Calculated properties

GGA-PBEsol run on coincidence interface of Ir(111) with N-terminated TiN(111), coincidence-site match of 16:13 surface cells, θ = 13.9°, TiN strain 0.8%, 0.8% (remark: the same calculation in r2SCAN missed its lab check; an idealized interface) finished: adhesion energy = 2.22 J m⁻², W_sep, each face keeping its interfacial atoms = 2.96 J m⁻²
r²SCAN run on fcc Cu(111) / bcc Mo(110) junction, energetically preferred of 3 small samples, layers given bottom to top with 10 and 8 surface cells, strained no more than 0.9%, upper close-packed rows at 6° to the lower, approx. 50% of atoms randomly exchanged between the two atomic layers at the interface (remark: this method missed its lab check; the mixing is imposed, and needn't be stable) finished: work of adhesion between Cu (bottom) and Mo (top), including the demixing energy = 2.27 J m⁻²
r²SCAN run on L12 Al3Sc(111) / 7 atomic planes of N-terminated rock-salt TaN(111) / L12 Al3Sc(111) junction, layers named in order from the bottom, domain matching 4:13:4 in surface cells, strain within 2.1%, close-packed rows offset in azimuth by 14° then 14° relative to the preceding layer, two leads crystallographically aligned (remark: this method missed its lab check; an idealized interface) finished: Wad (TaN/upper Al₃Sc) = 1.62 J m⁻²
GGA-PBEsol run on contact between hcp Ru(0001) (bottom) and fcc Ir(111) (top), stacking listed from the bottom, up to 0.3% strain, close-packed rows aligned (remark: the same calculation in r2SCAN missed its lab check; an idealized interface) finished: Wad of the Ru/Ir interface with Ru below = 5.86 J m⁻²
RPBE run on MoSi₂(110)/TaN(111)/MoSi₂(110) trilayer (C11b MoSi₂, 7 atomic layers of N-terminated rock-salt TaN), layers given from bottom to top, coincidence supercell of 3:7:3 surface cells, strain ≤ 3.3%, close-packed directions rotated by 19° then 19° from one crystal to the next (remark: the same calculation in r2SCAN missed its lab check; an idealized interface) finished: Wad (TaN/upper MoSi₂) = 0.61 J m⁻²
RPBE run on contact between hcp Ru(0001) (bottom) and fcc Rh(111) (top), the lowest in energy of 3 small samples, listed from the bottom up, strained by up to 0.3%, close-packed rows parallel, with about 50% of the atoms exchanged at random between the two interfacial planes (remark: the same calculation in r2SCAN missed its lab check; the mixing is imposed, and needn't be stable) finished: work of adhesion between Ru (bottom) and Rh (top), including the demixing energy = 4.22 J m⁻²
RPBE run on contact between hcp Ti(0001) (bottom) and fcc Cu(111) (top), written bottom/top, 3:4 surface unit cells matched, mismatch strain up to 0.3%, each crystal twisted by 30° from the previous one (close-packed rows) (remark: the same calculation in r2SCAN missed its lab check; an idealized interface) finished: Wad of the Ti/Cu interface with Ti below = 2.77 J m⁻²
r²SCAN run on hcp Ru(0001) / B20 PtAl(001) junction, written bottom/top, 15:4 surface unit cells matched, mismatch strain up to 1%, each crystal twisted by 7° from the previous one (close-packed rows) (remark: this method missed its lab check; an idealized interface) finished: work of adhesion of PtAl on Ru = 2.97 J m⁻²
RPBE run on hcp Ru(0001) / B20 RhSi(001) junction, written bottom/top, 14:4 surface unit cells matched, mismatch strain up to 0.5%, each crystal twisted by 9° from the previous one (close-packed rows) (remark: the same calculation in r2SCAN missed its lab check; an idealized interface) finished: work of adhesion of RhSi on Ru = 2.88 J m⁻²
r²SCAN run on contact between (111)-oriented fcc Cu and (101̄0)-oriented hcp Ru, written bottom/top, 10:5 surface unit cells matched, mismatch strain up to 1.8%, each crystal twisted by 19° from the previous one (close-packed rows) (remark: this method missed its lab check; an idealized interface; it has moments that may be an artifact) finished: Wad of the Cu/Ru interface with Cu below = 3.37 J m⁻²
RPBE run on CsCl-type NiAl(110) / N-terminated rock-salt TaN(111) (7 atomic planes) / CsCl-type NiAl(110) junction, layers given from bottom to top, coincidence supercell of 8:11:8 surface cells, strain ≤ 2.4%, close-packed directions rotated by 8° then 8° from one crystal to the next (remark: the same calculation in r2SCAN missed its lab check; an idealized interface; a lower structure may exist) finished: Wad (TaN/upper NiAl) = 0.74 J m⁻²
GGA-PBEsol run on coincidence interface of Mo(001) with TiN(001), coincidence-site match of 8:9 surface cells, θ = 45°, TiN strain -0.7%, -0.7% (remark: the same calculation in r2SCAN missed its lab check; an idealized interface; a lower structure may exist) finished: adhesion energy = 2.49 J m⁻², W_sep, each face keeping its interfacial atoms = 2.60 J m⁻²
vdW-DF-cx run on fcc Ir(111) / one sheet of 2H-TaS2 / fcc Ir(111) junction, listed from the bottom up, matched at 13:9:13 surface cells, strained by up to 1%, each crystal's close-packed rows turned from the last one's by 14° then 14°, the two leads twinned, taking the sheet's zigzag rows (remark: the same calculation in r2SCAN missed its lab check; an idealized interface) finished: work of adhesion (between the 2H-TaS2 and the upper Ir) = 1.69 J/m²